Calculated properties

[PBEsol] rock-salt ScS (space group Fm-3m): DOS near E_F (about ±0.2 eV) = 0.506 states/eV per atom, mean carrier speed at the Fermi energy = 7.541 10⁵ m/s
[r²SCAN] marcasite ferrous disulfide, +1.5% equibiaxial strain in (001): lowest optical-branch frequency at the BZ center (negative for an imaginary mode) = 207.4 1/cm, mean κ_lat (T = 300 K) = 44.88 W m-1 K-1, isotopically pure lattice thermal conductivity κ_pure at 300 K, averaged over x, y and z = 48.31 W m-1 K-1; vs measured: unstrained FeS2 (pyrite, Pa-3): thermal conductivity = 37.9 W/(m K) (273 K)
[PET-MAD-S 1.6 (machine-learned potential)] W3TaN4 (space group Pm): lowest optical-branch frequency at the BZ center (negative for an imaginary mode) = 78.13 1/cm
[r²SCAN] Ba2Ga2O5 (space group C2/m): density = 6.076 g/cm³, nearest-neighbor distance averaged over all atoms = 2.041 angstrom, a-axis length = 10.79 angstrom, b-axis lattice constant = 4.037 angstrom, length of lattice vector c = 6.368 angstrom, conventional unit cell angle β = 103.1 deg
[PBEsol] SrZrF6 (strontium hexafluorozirconate) (space group Fm-3m): volume = 21.5 Å³ per atom
[PET-OMAD-S (machine-learned potential)] Mg4S2SeTe (space group Cm) (remark: without LO-TO splitting): ω_max(Γ) = 327 1/cm
[HSE06] YSc5AlN7 (space group R3m): m_e* = 0.29 m_e
[MS-PBEl] Mg2Co3As (space group R-3m): net magnetic moment μ = 0.37 μB per atom
[r²SCAN+SOC] Sr3MgAg2 (space group P4/mmm): DOS near E_F (about ±0.4 eV) = 0.761 states/eV per atom
[PET-MAD-S 1.6 (machine-learned potential)] Au2CdSiS3Te (space group Cm): B_0 = 34 GPa
[LDA] NiZnSi (space group Pmmm), in the unit cell of NiZnGa: net magnetic moment μ = 0.00 μB per atom
[r²SCAN] RbBrF2 (space group P63/mmc) (remark: without LO-TO splitting): ω_max(Γ) = 504 1/cm
[PBEsol] Lu2AlSn3O6 (space group C2/m) (remark: without LO-TO splitting): ω_max(Γ) = 579 1/cm
[r²SCAN] KInO2 (space group P63/mmc): formation energy per atom = -1.81 eV per atom
[r²SCAN] Li2Ga2S3Se (space group C2), +6.75% shear deformation between [001] and [010]: lowest optical-branch frequency at the BZ center (negative for an imaginary mode) = 98.22 1/cm, mean high-frequency relative permittivity = 4.791, long-wavelength refractive index n_∞ averaged over polarisation directions = 2.189
[r²SCAN+D3(BJ)] GeSSe (space group P21/c): density = 3.884 g/cm³, nearest-neighbor distance averaged over all atoms = 2.275 angstrom, a-axis length = 6.705 angstrom, b-axis lattice constant = 7.786 angstrom, length of lattice vector c = 6.344 angstrom, conventional unit cell angle β = 108.5 deg; vs measured: GeSSe (β): density = 3.6 g/cm³ (phase obtained by shock compression)